compound  symmetry  theory  result
Zn2K3HF6  I4/mmm, #139  r2SCAN  hole mass (in the ab plane) 3.0 m_e
ZnBaCsF6  Imma, #74  r2SCAN  hole mass (along b) 2.0 m_e